We ran DFT (PBEsol) on Ni2BC (Cc) and found that its formation energy is 0.14 eV per atom.
When tetragonal Mn₄PdPtNi₄ (P4/m, tetragonal) is calculated with DFT (PBEsol), the formation energy is -0.07 eV per atom.
We ran DFT (PBEsol) on ZrTa2Mo2C5 (C2/m) and found that its formation energy is -0.46 eV per atom.
When trigonal MgHgCdS₃ (P3m1, trigonal) is calculated with PET-OMAD-S (machine-learned potential), the formation energy is -0.74 eV per atom.